Compound  Case  Functional  Remark  Thermodynamic transition level ε(+1/0) relative to the β-Ga2O3 VBM [eV]
O vacancy defect near the interface of an amorphous Al2O3 film with a β-Ga2O3(-201) substrate  2.6 Å from interface 2 in a-Al2O3, coordinated by 3 Al  HISS  one site in one model; a metastable level in HSE06; the same calculation in HSE06 missed its lab check  4.20